DFT results

| crystal | functional | remark | result |
|---|---|---|---|
| the gas-phase ligand exchange TaH3Cp2 + Zn(C2H5)2 → TaH2(C2H5)Cp2 + ZnH(C2H5) | PW6B95-D3(BJ)//ωB97X-D3(BJ) | not checked against measurements; part of the path wasn't followed, so the barrier may be higher | H(TS) − ΣH(isolated reactants) at 298 K for the singlet path 69.3 kJ mol⁻¹ |
| CpNi(allyl) + BCl3 → CpNiCl + BCl2CH2CHCH2 exchange in the gas phase | r2SCAN-D4//ωB97X-D3(BJ) | not checked against measurements; spin-contaminated | TS enthalpy at 298 K relative to separated reactants (singlet pathway, step 1 of 2) 48.3 kJ mol⁻¹ |